Calculated properties

aqueous oxidation of the Si-H bond of Si-H on the dimer of a nine-atom cage cut from Si(100) and capped with H (a cluster model of silicon) by H2O2, 3 extra explicit H2O, [etchant] = 1 M, one-step oxidation, not the lowest path found by ωB97M-V/SMD//B3LYP-D4 (remark: this method missed its lab check) -> Gibbs energy barrier at 25 °C (largest rise from the reactants or any minimum reached first) 143.7 kJ/mol
hexagonal Al1 N1 Ti2 [P6_3/mmc], potassium diffusion by exchange with a vacancy, occupying the Al lattice site, associated with a missing Al atom by PBEsol on r²SCAN geometries (remark: not checked against measurements) -> solute-vacancy binding energy (positive if they attract) 0.71 eV
hydroxylated α-Al2O3 (0001) with a bridging OH density of 15.3 nm⁻², reaction O-H* + NbF5 → O-NbF4* + HF (first ligand exchange), cell area 1.37 nm² by r²SCAN+rVV10 -> zero-point correction to the transition-state energy (relative to the separated reactants) -0.03 eV, zero-point correction to the reaction energy (from the separated reactants to the separated products) -0.06 eV
amorphous 10:1:1 indium-gallium-zinc oxide, O atom (bonded to 2 In and 1 Zn; 3.23 Å from the defect) at an O vacancy with one H 2.5 Å away (charge -1; as H on metal; the missing O was bonded to 2 In and 1 Ga; the metals nearest to the vacant site are In at 1.4 Å, Ga at 1.6 Å, In at 2.2 Å, In at 3.2 Å and In at 3.5 Å) by r²SCAN (remark: such values missed their lab check; a learned potential made the glass; metals trap two of the electrons, and in HSE06 such forms are almost never as stable as charge +1) -> quadrupole coupling C_Q of ¹⁷O 4.15 MHz, field-gradient asymmetry η 0.39
monoclinic Ga1 In1 O4 Zn1 [P2/m], pair made of a hafnium-for-indium substitution and the oxygen self-interstitial, cation-ordered model, 6-fold O-coordinated In site, mean neighbour distance 2.19 Å, spin moment 1 μB at charge 0 and 0 μB at charge -1 by HISS (remark: one charge is never the lowest (negative U)) -> mass-weighted displacement ΔQ between the charge states (0/-1) 3.52 amu^½ Å, largest displacement of an atom between the charge states (0/-1) 0.23 Å
reaction AlH(hfac)* → Al(hfac)* + H* on Cu(111), hfac: hexafluoroacetylacetonate by RPBE//rev-vdW-DF2 (remark: this method puts whole depositions too far uphill) -> reaction energy (each species adsorbed separately) -0.25 eV
Al vacancy near the heterointerface of Al0.25Ga0.75N grown pseudomorphically on GaN(0001), interface 2: N-polar GaN(000-1) in contact with Al0.25Ga0.75N, site 6.1 Å into Al0.25Ga0.75N with 4 N neighbours by HSE (remark: one site in one model; this method missed its lab check) -> transition level above valence band of Al0.25Ga0.75N (-1/-2) 2.01 eV, transition level below conduction band of Al0.25Ga0.75N (-1/-2) 1.70 eV, transition level above valence band of GaN (-2/-3) 2.05 eV, transition level below conduction band of GaN (-2/-3) 1.16 eV, transition level above valence band of Al0.25Ga0.75N (-2/-3) 2.32 eV, transition level below conduction band of Al0.25Ga0.75N (-2/-3) 1.39 eV
amorphous In-Ga oxide (In:Ga = 3:1), O atom (of a hydroxyl; neighbours In at 2.19 Å (which has 6 O), In at 2.26 Å (7 O), In at 2.26 Å (5 O); H at 0.977 Å; 0.98 Å from the defect) at interstitial H (charge -1; as a hydroxyl; nearest metals In at 2.4 Å, Ga at 2.6 Å, In at 2.6 Å, In at 2.7 Å and In at 2.8 Å) by HSE06 ΔSCF on r²SCAN geometries (remark: a learned potential made the glass; it may ionize in a larger cell; metals trap two of the electrons, and in HSE06 such forms are almost never as stable as charge +1; without the cell's charged background, about 0.2 eV higher per unit of positive charge) -> core-level O 1s binding-energy shift (relative to its element's mean in the defect-free film) 0.69 eV
Sn–O bond cleavage in the Sn(OH)3–OIn(OH)2(H2O) cluster (model of oxides of In, Ga, Zn or Sn such as IGZO or ITO) by aqueous HF2⁻, 3 additional explicit water molecules, 1 M etchant, pathway in which the metal first binds the incoming group by PBE0-D3(BJ)/SMD//B3LYP-D4 (remark: this method missed its lab check; the change with temperature is unreliable; the metal has fewer neighbors than in many solids, so may react far more easily than its film; the metal may hold too few waters; ωB97M-V's barriers on metals are below measured ones; forms with a further bridge, which can be much lower, were left out) -> log10 of the Eyring rate per bond in s⁻¹ (80 °C, 1 mol/L of etchant) 4.0
the aqueous oxidation of the Si-Si bond of SiH(OH)-SiH2 in the ring SiH(OH)(SiH2)5 (a cluster model of amorphous silicon) by peracetic acid, 3 further explicit waters, etchant at 1 mol/L, multistep oxidation by PBE0-D3(BJ)/SMD//B3LYP-D4 (remark: this method missed its lab check) -> Gibbs energy barrier at 25 °C (largest rise from the reactants or any minimum reached first) 70.9 kJ/mol, log10 of the Eyring rate per bond in s⁻¹ (25 °C, 1 mol/L of etchant) 0.4
C-type Y2O3, aluminum-for-yttrium substitution, charge +1, spin 1/2, on the Y site with 6 O at a mean 2.28 Å, about C1 symmetry, nucleus: Y with 6 O at 2.23 to 2.40 Å, 2.34 Å from the atom with the most spin by DD-PBE0 on HSE06 geometries -> net spin on the atom (in its Voronoi cell) -0.007 electrons
amorphous In-Ga-Zn oxide (In:Ga:Zn = 1:3:6), O atom (bonded to 4 Zn; 2.73 Å from the defect) at an O vacancy (charge +2; the missing O was bonded to 1 Ga and 3 Zn; nearest metals Zn at 1.7 Å, Ga at 2.3 Å, Ga at 2.6 Å, Zn at 2.8 Å and Zn at 2.8 Å) by HSE06 on r²SCAN geometries (remark: such values missed their lab check; a learned potential made the glass; includes a lasting rearrangement of the glass) -> quadrupole coupling C_Q of ¹⁷O -1.52 MHz